r2SCAN gives monoclinic intermetallic Sc2Rh2In3 (C2/m) an interband ε2 (3 eV) of 16 and an interband ε2 (5 eV) of 8.4.

r2SCAN predicts that tetragonal Sc2Ti2CBi2 (I4/mmm) has a states at Fermi level with spin-orbit coupling of 0.57 per eV per atom.

HSE06 gives monoclinic Zn2P3Cl (C2/c) a calculated band gap of 2.45 eV.

r2SCAN gives Zr6GaSn (Pm-3) an absorption of a small sphere in water (400 to 700 nm) of 17 μm²/μm³ and an absorption of a small sphere in water (700 to 1350 nm) of 4.5 μm²/μm³.